Computed values

KSiTe (111) surface (space group Fm-3, cubic) by r2SCAN+rVV10 → surface energy 0.26 J/m2
Fe4B (space group P-421c), (100) surface by r2SCAN meta-GGA → surface energy 2.29 J/m2
Hf3TiN2 (031) surface (space group Amm2, orthorhombic) by r2SCAN meta-GGA → surface energy 2.25 J/m2
InSn2Te2Br (201) surface (space group P21/m, monoclinic) by r2SCAN+rVV10 → surface energy 0.31 J/m2
GaAl3O6 (0001) surface (space group R3, rhombohedral) by r2SCAN+rVV10 → surface energy 1.81 J/m2
ZnGaAlO4 (110) surface (space group Imma, orthorhombic) by r2SCAN meta-GGA → surface energy 1.50 J/m2
Cs2Ir2PtGe3 (010) surface (space group Cmcm, orthorhombic) by r2SCAN meta-GGA → surface energy 0.13 J/m2
CoAlO3 (0001) surface (space group P63/mmc, hexagonal), no spin by r2SCAN meta-GGA (remark: may be polar) → surface energy 2.01 J/m2